Simulation summary

Cs2MgI2Br2 (I4/mmm); r2SCAN+rVV10; volume: 39.2 Å3/atom
Nd3HgN (Pm-3m); DFT-PBE; volume: 25.2 Å3/atom